Simulation summary

According to HSE06 ΔSCF on r2SCAN geometries, the Ga–Mg complex (Ga_Zn–Mg_Zn) in monoclinic InGaZnO₄ (P2/m) (Ga and Zn ordered in rows, charge +1, atom: Ga with 5 O at 1.86 to 2.25 Å, part of the defect) (remark: such values missed their lab check, which had only other elements) has a Ga 2p binding energy shift with respect to the pristine bulk of 0.64 eV.